1. In5AlP6 (Cm), -1.5% uniaxial strain along [001]: r2SCAN meta-GGA electron effective mass 0.11 mₑ
2. MgGe3Zn2O6 (P3m1), on the lattice of MgSn3Zn2O6: DFT (PBEsol) electron effective mass 0.60 mₑ